Formula & Space group & Functional & net magnetic moment μ [μ_B/atom] \\
\hline
InSBr & Pmmn & optB86b-vdW & 0.00 \\
ReOs3 & P63/mmc & r2SCAN & 0.00 \\
orthorhombic CsCu$_{2}$I$_{3}$ (cesium copper iodide) & Cmcm & r²SCAN+rVV10 & 0.00 \\
CsNO3 & Pmmn & r²SCAN+rVV10 & 0.00 \\
rhombohedral HgTl$_{4}$P$_{2}$ (mercury thallium phosphide) & R-3m & r2SCAN & 0.00 \\
tetragonal Pt$_{5}$ZnAs (platinum zinc arsenide) & P4/mmm & r2SCAN & 0.00 \\
orthorhombic ThTaN$_{3}$ (thorium tantalum nitride) & Imma & r2SCAN & 0.00 \\
rhombohedral CaPb$_{2}$As$_{2}$ (calcium lead arsenide) & R-3m & r²SCAN+rVV10 & 0.00 \\
KNaPdTe2 & Cmc21 & r2SCAN & 0.00 \\
triclinic Cs$_{2}$SrTa$_{2}$O$_{7}$ (cesium strontium tantalum oxide) & P-1 & r2SCAN & 0.00 \\
monoclinic SbAsP$_{2}$ & Cm & r²SCAN+rVV10 & 0.00 \\
trigonal Ca$_{5}$Y$_{7}$Cu$_{6}$Si$_{6}$ (calcium yttrium copper silicide) & P-3m1 & PBEsol & 0.00 \\
ZrS2 & P-3m1 & HSE06+D3 & 0.00 \\
monoclinic Zn(HCO$_{2}$)$_{2}$ & P2$_{1}$/c & r2SCAN & 0.00 \\
cubic LiScIrGe (lithium scandium iridium germanide) & F-43m & PBEsol & 0.00 \\
orthorhombic Ba$_{2}$BiBrCl$_{6}$ & Immm & r²SCAN+rVV10 & 0.00 \\